Calculated properties

formula & space group & case & method & calculated lowest direct bandgap [eV] & experiment \\
\hline
rocksalt NaF & #225 & - & r²SCAN & 7.137 & band gap = 11.5 eV (approximate value) \\
W$_{4}$S$_{7}$Se & #156 & at 1 gigapascals & PBE+D3(BJ) & 1.429 & - \\